First-principles data

crystal	space group	case	method	remark	isotropic ⁵⁷Fe hyperfine coupling constant A_iso [MHz]	iron-57 axial hyperfine constant (A∥ − A_iso)/2 [MHz]
diamond cubic Si	Fd-3m, no. 227	Fe–Au defect pair (Fe_i–Au_Si), charge -1, spin 2, about Cs symmetry, nucleus: Fe with 9 Si at 2.41 to 2.88 Å and 1 Au at 2.53 Å, part of the defect and with the most spin	DD-PBE0 on HSE06 geometries	transition-metal guests' couplings missed their lab check; the ground state is unsure; the orbital term is left out, and may be large	-2.13	1.17
wurtzite AlN	P63mc, no. 186	Fe atom occupying an Al lattice site, charge -1, spin 2, about Cs symmetry, nucleus: Fe with 4 N at 2.02 to 2.08 Å, part of the defect and with the most spin	PBEsol on HSE06 geometries	transition-metal guests' couplings missed their lab check; not a gapped ground state in this method; the orbital term is left out, and may be large	-11.5	3.48
hexagonal GaN	-	Fe–Ca defect pair (Fe_Ga–Ca_Ga), charge 0, spin 2, about Cs symmetry, nucleus: Fe with 4 N at 1.82 to 1.95 Å, part of the defect and with the most spin	DD-PBE0 on HSE06 geometries	transition-metal guests' couplings missed their lab check; the orbital term is left out, and may be large	-13.3	-1.65